DFT results

* unsupported (100) nanosheet comprising 6 cationic layers of antipolar Pbca-HfO<sub>2</sub>, reference cell for hkl: 10.0 × 5.2 × 5.0 Å, O → NH substitutions per face: 1 per 26 Å²: r2SCAN+rVV10 (remark: not checked against measurements) ⟨M–NH⟩ bond length for surface NH shared by 2 metal centers 2.13 angstrom, average net charge from Bader analysis of surface NH attached to 2 metal centers -1.17 e, mean bond distance from surface O to its 2 nearest-neighbor cations 2.03 angstrom, average q<sub>Bader</sub> of surface O bound to 2 cations -1.29 e, mean bond distance from surface O to its 3 nearest-neighbor cations 2.09 angstrom, average q<sub>Bader</sub> of surface O bound to 3 cations -1.32 e